| Compound | Space group | System | Theory | Remark | Result |
|---|---|---|---|---|---|
| Pd2Be | I4/mmm | - | PBEsol + Boltzmann transport with electron-phonon scattering | the same calculation in r2SCAN missed its lab check | electron-phonon resistivity at 295 K along [100] 2.99 micro-ohm cm; ρ_ph along the c axis at 295 K 5.24 micro-ohm cm; electron-phonon resistivity ρ_e-ph at 295 K (inverse of the orientationally averaged conductivity) 3.49 micro-ohm cm; electron mean free path at 295 K, ρλ/ρ_ph 24.4 nm |
| α-alumina | R3̄c | Feᵢ center, charge +3, spin 1/2, about Ci symmetry, nucleus: O with 1 Fe at 1.88 Å and 4 Al at 1.91 to 2.16 Å, 1.88 Å from the atom with the most spin, mean of 2 alike | HSE06 hybrid DFT | - | smallest-magnitude principal value of the ¹⁷O hyperfine tensor 2.95 MHz; oxygen-17 hyperfine interaction tensor eigenvalue with the middle absolute value 7.70 MHz; ¹⁷O A-tensor eigenvalue of largest magnitude -9.91 MHz; core-polarization contribution to the ¹⁷O isotropic hyperfine coupling constant 1.00 MHz |
| the reaction Ti(NH)Br* → TiBr* + NH* on N/Ti-terminated TiN(100) | - | - | rev-vdW-DF2 | this method missed its lab check; the saddle has no imaginary mode on a rigid slab | activation energy from the adsorbed reactant 2.64 eV |
| low-density amorphous InGaZnO₄ (5.53 g/cm³) | - | Ga atom (neighbours O at 1.85, 1.89, 1.91 and 2.03 Å; H at 1.69 Å; nearest metal In at 2.95 Å; 1.69 Å from the defect) at an O vacancy holding one H (charge -1; as H on metal; the missing O was bonded to 3 In and 1 Ga; nearest metals Ga at 2.0 Å, In at 2.2 Å, In at 2.3 Å, In at 2.7 Å and In at 3.0 Å) | HSE06 on r2SCAN geometries | such values missed their lab check; a learned potential made the glass; metals trap two of the electrons, and in HSE06 such forms are almost never as stable as charge +1 | NQCC C_Q for Ga-71 14.0 MHz; η_Q 0.48 |